Au₂GeSeS₂ (space group Cmc2₁) was studied in r²SCAN+rVV10, where its G equals 13 GPa and its Young's modulus of elasticity equals 34 GPa.